Computed values

$\mathrm{H_{i}}$-$\mathrm{Si_{Hf}}$ in monoclinic HfO$_{2}$ (net spin 1 μB at charge 0 and 0 μB at charge -1) was studied in r²SCAN + one-dimensional multiphonon theory with HSE06 coupling (remark: one charge is never the lowest (negative U); one vibration describes it poorly; such values missed their lab check badly, and real capture can be far faster), where its electron-capture cross section of the 0 charge state at 300 K, direct multiphonon process equals 1.7e-15 cm².
perovskite SrHfO$_{3}$ doped with La and K on the Sr site (1 and 1 per 8 formula units, respectively) (lowest arrangement found, stress-free, space group Pm, pseudocubic axes a ≤ b ≤ c) was studied in PBEsol on r²SCAN+rVV10 geometries (remark: not checked against measurements), where its average Born effective charge of O along the a axis equals -2.74 e, its ⟨Z*$_{bb}$⟩ of O equals -2.75 e and its site-averaged BEC of O along c equals -2.75 e.
the fluorine-on-oxygen substitutional defect in amorphous indium-gallium-zinc oxide (In:Ga:Zn molar ratio of 1:1:2) (at an O site originally bonded to In at 2.04 Å, Zn at 2.07 Å, Zn at 2.10 Å, In at 2.17 Å) was studied in HSE06 hybrid DFT (remark: a learned potential made the glass; not checked against measurements; one site in one model; one of its charges may have a lower form), where its E$_{c}$ − ε(+/−) equals -0.34 eV.
The etch step (*C)3Si• + Br2(g) → (*C)3SiBr + Br(g) (the dangling bond taking Br from Br2) on hydrogen-terminated 4H-SiC(0001) with one Si-H bond per top-layer Si atom (0.98 nm² cell) was studied in RPBE//r²SCAN+rVV10 (remark: not checked against measurements; on the hexagonally stacked one of this polytype's two terraces; without the halogen atom's spin-orbit coupling), where its ΔE$_{rxn}$ with reactants and products at infinite separation equals -1.37 eV and its ΔE (separated reactants → adsorbed products) equals -1.51 eV.
The reaction In(CH3)3(g) → In(CH3)2* + CH3* (dissociative adsorption) at two atoms of one trimer (bare As and bare As) on clean InAs(111)B-2×2 (1.92 nm² cell) was studied in rev-vdW-DF2//r²SCAN+rVV10 (remark: not checked against measurements), where its E$_{ads}$ of the unreacted molecule (negative = bound) equals -0.56 eV and its E(product, best site found) − E(separated reactants) equals -1.06 eV.
thermal (plasma-free) ALD of Rh on Rh(100), Rh(acac)(CO)$_{2}$ + B$_{2}$H$_{6}$ chemistry (doses: 10 Pa for 2 s then 100 Pa for 10 s, with 5 s purges, acac: acetylacetonate) was studied in a mean-field microkinetic model on rev-vdW-DF2 (worse than guessing on published processes) (remark: this model missed its lab check; the model has no sink for the precursor's carbon, so any that stays limits growth; saturation is unsure, as dense layers rebuild the surface; no growth of Rh, with solid B favoured; that may be false, as this functional puts deposition too far uphill), where its net GPC (Rh, 100 °C) equals 0.00 atoms/nm², its net GPC (Rh, 200 °C) equals 0.00 atoms/nm², its net GPC (Rh, 300 °C) equals 0.00 atoms/nm² and its net GPC (Rh, 400 °C) equals 0.00 atoms/nm².
One impact of a neutral 5 eV H atom on reconstructed F-terminated a-Al$_{2}$O$_{3}$ surface (incident along the normal, aimed at a point 0.1 Å from the highest Al atom, on a line that passes 0.84 Å from F 1.3 Å above the top and 0.10 Å from Al at the top, slab at 0 K) was studied in r²SCAN molecular dynamics (remark: not checked against measurements; one trajectory, not a mean; a learned potential made the glass), where its kinetic energy of the reflected hydrogen atom equals 4.28 eV, its E$_{out}$/E$_{in}$ for reflected H equals 85.6 %, its polar exit angle θ$_{f}$ of scattered H, measured from the normal equals 55 deg and its angular deflection of the scattered hydrogen from its initial direction equals 125 deg.
$\mathrm{Si_{Ga}}$-$\mathrm{O_{As}}$ in zinc-blende GaAs (charge +1, spin 1/2, about C1 symmetry, nucleus: Ga with 4 As at 2.45 to 2.46 Å, 4.08 Å from the atom with the most spin) was studied in HSE06 hybrid DFT (remark: this charge is never the stable one; the isotropic part lacks core polarization), where its isotropic hf interaction constant a of ⁶⁹Ga equals 108 MHz and its dipolar hyperfine coupling T(⁶⁹Ga) (A∥ = A$_{iso}$ + 2T) equals 5.44 MHz.
Within ωB97M-V//ωB97X-D3(BJ), the product complex of the gas-phase abstraction SiH(N(CH3)2)3 + F → SiH(N(CH2)(CH3))(N(CH3)2)2 + HF (doublet) (remark: not checked against measurements) is found to have an enthalpy at 298 K with respect to the infinitely separated reactants of -216.6 kJ mol⁻¹.
Within PBEsol ΔSCF on r²SCAN+rVV10 geometries, a C atom (in C4H13N2Si; bonded to 2 H, N and C; one of 2 alike) of the adsorbed product of the step N-SiH2(NEt2)* + NH2 → N-SiH(NH2)(NEt2)* + H (earlier: SiH2(NEt2)2 binds at N-H and loses NEt2 as HNEt2) on β-Si$_{3}$N$_{4}$(0001) slab terminated by 6.0 NH$_{2}$ and 6.0 NH per square nanometer of surface (coverage 0.67 per nm²) (remark: its lab check passed, but had no case like this; the product may have lower forms) is found to have a C 1s binding energy (referenced to the vacuum level of the adsorbate-free surface, calibrated to one measured line) of 289.93 eV.
Within r2SCAN meta-GGA, a Zn atom (bonded to 4 O at 1.94 to 2.04 Å) in amorphous Ga-Zn oxide (Ga:Zn = 1:5) (defect-free, quenched sample 5) (remark: such values missed their lab check; a learned potential made the glass) is found to have a zinc-67 quadrupolar coupling C_Q of 20.6 MHz and an asymmetry parameter η of the electric field gradient tensor of 0.19.
Hg on Ga's site in zinc-blende GaP [F-43m] (in its lowest form at each charge) was studied in DD-r²SCAN (remark: not checked against measurements), where its relaxation volume of the defect with charge -1, electron chemical potential at the VBM equals 8.3 Å3, its relaxation volume in charge state -1 with the Fermi level at the conduction band minimum equals 11.1 Å3, its strain derivative of the defect formation energy, dE_f/dε, for biaxial tension in the (001) plane, q = -1, E$_{F}$ at the VBM equals -54 meV/% and its strain coefficient of the formation energy for uniaxial stress along [110], tension positive, charge state q = -1, E$_{F}$ = VBM equals -26 meV/%.
SiH$_{3}$ on Co/Si-terminated CoSi(100) with 3.2 Me-amd nm⁻² preadsorbed (1.56 nm² cell, Me-amd: N,N'-dimethylacetamidinate) was studied in RPBE//rev-vdW-DF2 (remark: the same calculation in rev-vdW-DF2 missed its lab check on clean surfaces; the layer has a lower arrangement that the search missed), where its formation energy referenced to gas-phase SiH$_{4}$ and H$_{2}$ equals 0.19 eV.
The etch step (*O)SiF3 + HF(g) + HF(g) → *OH + HF(g) + SiF4(g) (HF breaking the last Si-O back bond, with a second HF as the proton's relay; once the site has reacted with 1 HF) on hydroxylated (0001) surface of α-quartz SiO$_{2}$ with 9.7 geminal silanol groups nm⁻² (1.44 nm² cell) was studied in RPBE//r²SCAN+rVV10 (remark: not checked against measurements; other bonds change too), where its ΔE (separated reactants → separated products) equals -1.08 eV, its ΔE$_{rxn}$ (separated reactants → adsorbed products, before desorption) equals -0.05 eV and its energy change on desorption of both gaseous products equals -1.03 eV.
$\mathrm{P_{In}}$-$\mathrm{C_{P}}$ in zinc-blende InP [F$\bar{4}$3m] (charge -1, C3v symmetry, local vibrational mode: the 3rd highest of 6, 2-fold degenerate, in a phonon gap) was studied in r2SCAN meta-GGA, where its KE(defect P)/KE(mode) equals 0.61, its KE(defect C)/KE(mode) equals 0.08, its fraction of the mode's kinetic energy on one P atom 2.69 Å from the defect P (largest among 3 such atoms) equals 0.06, its E$_{kin}$(atom)/E$_{kin}$(mode) for P at 2.69 Å from the defect P (rank 2 of 3 such atoms, largest share first) equals 0.05 and its KE_atom/KE_mode for P at 2.69 Å from the defect P (rank 3 of 3 such atoms, largest share first) equals 0.05.
Within ωB97M-V//ωB97X-D3(BJ), the homogeneous gas reaction in which BBr$_{3}$ and BCl$_{3}$ swap ligands to yield BBr$_{2}$Cl and BBrCl$_{2}$ is found to have an Eckart tunneling coefficient of the highest-lying transition state at 100 °C of 1, an Eckart tunneling coefficient of the highest-lying transition state at 200 °C of 1, an Eckart tunneling coefficient of the highest-lying transition state at 300 °C of 1 and an Eckart tunneling coefficient of the highest-lying transition state at 400 °C of 1.
Within BEEF-vdW on rev-vdW-DF2 geometries, an ordered monolayer of the phosphonic acid C2H7O3P (R-PO(OH)2 → RPO3H* + ½ H2, R = ethyl) on clean RuAl(110) surface (3.99 molecules per nm², 1 per cell) (remark: this kind of calculation missed its lab check; r2SCAN+rVV10's magnetism here may be an artefact; such changes were mostly too negative) is found to have a WF shift vs. uncoated substrate of -1.06 eV.
Within harmonic transition-state theory on rev-vdW-DF2, the splitting of surface-bound Ta(CH$_{3}$)$_{2}$(NH$_{2}$)Cl$_{2}$ into surface-bound Ta(CH$_{3}$)(NH$_{2}$)Cl$_{2}$ and CH$_{3}$ on the nitrogen-terminated (10$\bar{1}$1) face of the epsilon phase of TaN (remark: this method missed its lab check on barriers; a bond is so stretched that an adsorbate may be little more than its pieces) is found to have a log₁₀ of the forward rate constant k$_{f}$ (s⁻¹) at 200 °C of 11.0, a log₁₀ of the forward rate constant k$_{f}$ (s⁻¹) at 300 °C of 11.4 and a log₁₀ of the forward rate constant k$_{f}$ (s⁻¹) at 400 °C of 11.7.
the reaction Ir(acac)(CO)2* → Ir(CO)2* + acac* on Ir(211) precovered with 5.5 H per nm² (1.82 nm² cell, acac: acetylacetonate) was studied in harmonic transition-state theory on rev-vdW-DF2 (remark: this method missed its lab check on clean surfaces' barriers; may be too fast, as any rise to the separated fragments isn't counted), where its log10 γ (reaction probability per gas-phase collision with the surface, no blocking by the layer, 300 °C) equals 0.0.
Within r2SCAN meta-GGA, a Ga atom (bonded to 5 O; 3.08 Å from the defect) at interstitial H (charge -1; as H on metal; nearest metals Ga at 1.6 Å, Zn at 2.7 Å, Ga at 3.1 Å, Ga at 3.2 Å and Zn at 3.3 Å) in non-crystalline In–Ga–Zn oxide with [In]:[Ga]:[Zn] = 1:4:1 (remark: not checked against measurements; a learned potential made the glass; usually not the lowest form at this charge; without the cell's charged background, about 0.2 eV higher per unit of positive charge; with the core hole its sign may differ) is found to have an initial-state gallium 1s core-electron binding energy minus its mean value in the film without defects of -0.26 eV and an initial-state Ga 1s core-level shift (CLS) from the same atom's binding energy in the pristine structure of -0.09 eV.
Within r2SCAN meta-GGA, an O atom (bonded to 1 Ga and 2 Zn; 3.51 Å from the defect) at interstitial H (charge -1; as H on metal; nearest metals Ga at 1.6 Å, Zn at 2.5 Å, Zn at 3.0 Å, Zn at 3.1 Å and Zn at 3.2 Å) in amorphous gallium-zinc oxide (2:1 Ga:Zn) (remark: such values missed their lab check; a learned potential made the glass; usually not the lowest form at this charge) is found to have a C_Q (e²qQ/h) of ¹⁷O of 3.70 MHz and an asymmetry parameter η of the electric field gradient tensor of 0.73.
$\mathrm{Cr_{Zn}}$ in zinc-blende ZnSe (net spin 4 μB at charge 0 and 5 μB at charge -1) was studied in r2SCAN meta-GGA (remark: such values missed their lab check), where its relaxation energy in charge state 0, from the equilibrium geometry of charge state -1 equals 0.19 eV, its Huang-Rhys parameter for charge state 0, from the relaxed geometry of charge state -1 equals 13, its effective phonon frequency ħΩ for charge state 0 in the 0/-1 configuration coordinate diagram equals 12 meV, its relaxation energy in charge state -1, from the equilibrium geometry of charge state 0 equals 0.21 eV, its Huang-Rhys parameter for charge state -1, from the relaxed geometry of charge state 0 equals 14 and its effective phonon frequency ħΩ for charge state -1 in the 0/-1 configuration coordinate diagram equals 12 meV.
Iridium diffusion via vacancies in Ni$_{2}$Al$_{3}$ [P$\bar{3}$m1] (on Ni's site, paired with a vacancy of Ni) was studied in optB86b-vdW on r²SCAN geometries (remark: the same calculation in r2SCAN missed its lab check), where its activation energy of diffusion at a fixed vacancy concentration equals 2.92 eV.
An ordered monolayer of the alcohol C12H26O (R-OH → RO* + H*, R = dodecyl, H* on a surface anion) on clean AlN(10$\bar{1}$0) surface was studied in rev-vdW-DF2 (remark: this kind of calculation missed its lab check), where its molecular areal density of lowest energy per molecule (candidates 2.59, 3.24 and 4.32) equals 3.24 molecules/nm².